DFT results

We ran r2SCAN+U on the radium nickel oxide RaNiO2 (Cmcm) and found that its shear modulus μ is 31 GPa and its modulus of elasticity in tension is 82 GPa.
We ran r²SCAN on the (311) face of lithium yttrium indium germanide Li2Y4InGe4 (C2/m) and found that its work function is 3.63 eV.
When the magnesium mercury sulfide MgHgS2 (P-4m2) is calculated with an optimally tuned hybrid with spin-orbit coupling, the calculated electronic band gap is 2.58 eV.
When Sb2Se (P-3m1) is calculated with r2SCAN+D4, the magnetic moment per atom is 0.00 μB per atom.
We ran HSE on O8P2SbY (I-4m2) and found that its enthalpy of formation is -2.49 eV per atom.
When the magnesium aluminum oxide Mg7Al22O40 (Cm) is calculated with r2SCAN0 (remark: without LO-TO splitting), the maximum zone-center phonon frequency (no LO-TO splitting) is 940 cm-1.
When a NOZr3(10-11) slab (R-3) is calculated with r²SCAN, the specific surface energy is 1.88 J/m^2.
We ran r²SCAN on the rubidium lithium titanium fluoride RbLiTiF6 (P312) and found that its shear modulus μ is 13 GPa and its modulus of elasticity in tension is 35 GPa.
We ran r2SCAN+rVV10 on S5SeZr2 (Pm) and found that its enthalpy of formation is -1.38 eV per atom.
When the titanium molybdenum nitride TiMoN2 (P-6m2) is calculated with HSE, the average volume per atom is 9.5 Å^3/atom.
When MnAs2O6 (P-31m) is calculated with Boltzmann equation in the hybrid HSE06, the HSE06 BTE fraction of phonon thermal conductivity arising from intermode tunneling at 300 K is 2.00 % and the average frequency-normalised phonon broadening at 300 K at the HSE06 level is 1.0 %.
We ran r²SCAN on an intermetallic NdCu4Be(11-22) slab (P-6m2) and found that its specific surface energy is 1.49 J/m^2.